Computed values

According to TASK, O_i close to the Ge(001)–GeO₂ boundary (d = 5.2 Å from interface 1 into a-GeO₂, first shell: 1 Ge / 1 O (charge 0), 2 Ge (charge -2)) (remark: one site in one model; shallow levels aren't counted; the defect moves or rebonds away from this site; its depth differs with its charge) has a stable charge across the gap of Ge of -2 e.
At the DFT-r2SCAN level, B_Ge at a Ge dangling bond with two Ge and one O back-bonds near the Ge(001)/HfO₂ interface (d = 0.3 Å into Ge, interface 2: lower Ge(001)/HfO₂) (remark: one site in one model; shallow levels aren't counted) shows a stable charge across the gap of Ge of 0.00 e.